Computed values

PET-OMat-S (machine-learned potential) gives the V_Ni^× defect (site 4 of 4) in Ni9PdPt2 [P4/mmm, No. 123] (48-atom cell, from the pure elements) a defect formation energy of 1.28 eV.

HSE06 predicts that the Sc_Pt^× defect in Ga2Pt2ScCa [P-3m1, No. 164] (36-atom cell, from the pure elements) (remark: doubtful: it includes the strain energy of another functional's geometry) has a defect formation energy of 2.82 eV.

r2SCAN+SOC gives the V_Nb^× defect in Nb3C2 [R-3c, No. 167] (40-atom cell, C-rich) (remark: doubtful: it includes the strain energy of another functional's geometry) a defect formation energy of 3.55 eV.

r2SCAN+SOC gives the W_Mo^× defect (site 3 of 3) in Mo5W7 [Cmmm, No. 65] (24-atom cell, W-rich) a defect formation energy of 0.02 eV.

r2SCAN+SOC gives the V_Mo^× defect (6-fold site) in NiMo9Si6 [C2, No. 5] (32-atom cell, from the pure elements) (remark: doubtful: it includes the strain energy of another functional's geometry) a defect formation energy of 0.59 eV.

SevenNet-l3i5 (machine-learned potential) predicts that a neutral Ni-on-Si antisite in Ni6BSi2 [P31m] (27-atom cell, from the pure elements) has a defect formation energy of 1.31 eV.

HSE06 predicts that the V_Al^× defect (site 1 of 3) in Al4Ag3AuSr2 [P-4m2, No. 115] (30-atom cell, from the pure elements) (remark: doubtful: it includes the strain energy of another functional's geometry) has a defect formation energy of 1.08 eV.

r2SCAN gives the V_Se^× defect (site 2 of 2) in Ge5S2Se2Te [Cm, No. 8] (30-atom cell, from the pure elements) (remark: doubtful: it includes the strain energy of another functional's geometry) a defect formation energy of 2.27 eV.

TM predicts that the Ga_i^× defect in Ga2NiZr6 [P-62m, No. 189] (27-atom cell, from the pure elements) (remark: doubtful: it includes the strain energy of another functional's geometry) has a defect formation energy of 0.48 eV.

HSE06 gives a neutral Si vacancy (site 5 of 5) in Ti3Si5C8 [Pm] (32-atom cell, from the pure elements) (remark: doubtful: it includes the strain energy of another functional's geometry) a defect formation energy of 6.65 eV.

r2SCAN predicts that the O_i^× defect in Al3Ga3InSb7 [P1, No. 1] (28-atom cell, from the pure elements) has a defect formation energy of -2.18 eV.

r2SCAN gives the V_Rh^× defect in Cu4Rh [I4/m, No. 87] (30-atom cell, Rh-rich) a defect formation energy of 0.82 eV.

SCAN+rVV10 predicts that a neutral Mo vacancy in V2WMoTe8 [P3m1] (48-atom cell, from the pure elements) (remark: doubtful: it includes the strain energy of another functional's geometry) has a defect formation energy of 3.25 eV.

rMS-RPBEl gives the O_i^× defect in W2S3Se [Imm2, No. 44] (24-atom cell, from the pure elements) (remark: doubtful: it includes the strain energy of another functional's geometry) a defect formation energy of 0.36 eV.

MS-PBEl gives the V_Rh^× defect (site 1 of 2) in Al5Rh4Ir [P4/mmm, No. 123] (40-atom cell, from the pure elements) (remark: doubtful: it includes the strain energy of another functional's geometry) a defect formation energy of 2.49 eV.

r2SCAN gives the Al_Zn^× defect (site 1 of 2) in AlZn3Zr4 [P4/mmm, No. 123] (32-atom cell, from the pure elements) a defect formation energy of -0.34 eV.